Computed values

TiTaN2 (P3m1), +1.6% equibiaxial strain in (0001); DFT-r2SCAN; D(E) averaged from about 0.2 eV below to about 0.2 eV above E_F: 0.645 states/eV per atom; average v_F: 2.966 10⁵ m/s; elastic strain energy: 5.269 meV per atom; average in-plane stress (tensile positive): 4.367 GPa
ordered ReS0.5Se1.5 (P3m1), using the W2SSe3 cell parameters; DFT-PBEsol; D(E) averaged from about 0.2 eV below to about 0.2 eV above E_F: 0.829 states/eV per atom
α-trisilicon tetranitride (P31c), +3% equibiaxial strain in (0001); DFT-PBE (remark: doubtful); directionally averaged hole effective mass (harmonic mean): 1.281 m_0; elastic strain energy: 27.23 meV per atom
Zn2HgSeTe2 (I-4m2); Stillinger-Weber (force field); atomic volume: 28.0 Å³/atom
CdSnCu2O4 (Imm2); DFT-PBEsol (remark: not the ground state); calculated band-gap energy: 0.00 eV
Au2In3Sn (R-3m), 50% unlike-species pairs, R-3m ordering; r2SCAN+SOC (remark: doubtful: it includes the strain energy of another functional's geometry); energy difference ΔE with respect to the R3m ordered configuration: -0.283 meV per atom
ordered LiCl0.5Br0.5 (R-3m); DFT-PBE (remark: without LO-TO splitting); highest-frequency Γ mode without LO–TO splitting: 369 1/cm
Ti2Nb3N5 (R-3m), -0.5% equibiaxial strain in (11-20); MACE-MPA-0 (machine-learned potential); atomic volume: 10.3 Å³/atom
Mn2RuPtAs2 (Pmn21), on the lattice of Mn2RuPtP2; DFT-PBEsol; D(E) averaged from about 0.4 eV below to about 0.4 eV above E_F: 0.469 states/eV per atom; spin polarisation near the Fermi level: -20.73 %; largest on-site spin moment: 2.905 μ_B
TaW3 (Ama2), +0.75% uniaxial strain along [001]; DFT-PBE; maximum first-shell W–neighbour separation r_max: 3.194 angstrom; mean lateral strain ε_lat: -0.267 %
Au3In (P-3m1); DFT-r2SCAN (remark: doubtful: it includes the strain energy of another functional's geometry); ΔE_f: -0.02 eV per atom
La4Al3FeO12 (Im-3m); DFT-PBE; largest on-site spin moment: 0.891 μ_B
SnS2, sheet, +3% biaxial strain in its plane; PET-OMat-S+D3(BJ) (machine-learned potential); elastic strain energy: 18.13 meV per atom; mean in-plane stress (σ_xx + σ_yy)/2 (negative in compression): 2.327 N/m
InGaPAs (P3m1), -3% uniaxial deformation along [0001]; GLLB-SC; calculated min. direct gap: 0.672 eV
MnRhNiSn (F-43m), +3% biaxial strain in the (111) plane; rSCAN; net magnetic moment μ: 1.23 μB/atom; vs measured: unstrained MnRhNiSn (L2_1 Heusler, Fm-3m): saturation moment per atom 1.01 μB
CoAg2Cu (P2/m), +1.6% equibiaxial strain in (010); DFT-PBEsol (remark: doubtful); average in-plane stress (tensile positive): 3.796 GPa
NiCu2Zn (P4/mmm), +3% uniaxial strain along [001]; PET-OMAD-S (machine-learned potential); elastic strain energy: 3.817 meV per atom; uniaxial stress σ (positive in tension): 3.657 GPa
In4Te2SeS (P3m1), biaxially strained by +4.5% in the (0001) plane, cell otherwise fixed; HSE06@PBE (remark: doubtful: the step to a band edge, which was taken from another method's bands, may not hold here); calculated band-gap energy: 0.00 eV
Si2GeO6 (C222); DFT-PBEsol; maximum first-shell O–neighbour separation r_max: 1.733 angstrom
VWO5 (Cc); DFT-PBE; atomic volume: 11.4 Å³/atom
SnZnO2 (P4mm); PBE+D3(BJ) (remark: doubtful: the cell is unstable against strain in DFT); single-crystal elastic constant C11: 90.57 GPa; single-crystal elastic constant C12: 84.04 GPa; single-crystal elastic constant C13: 9.21 GPa; single-crystal elastic constant C33: 20.13 GPa; single-crystal elastic constant C44: -5.25 GPa
ordered AlP0.5As0.5 (P3m1), +1.2% equibiaxial strain in (0001); PET-MAD-S 1.6 (machine-learned potential); elastic strain energy: 3.368 meV per atom; average in-plane stress (tensile positive): 2.038 GPa
IrGa3 (P42/mnm); DFT-PBE; atomic volume: 18.3 Å³/atom
TiSSe (P-3m1), using the HfSSe cell parameters; DFT-HSE06; calculated band-gap energy: 0.39 eV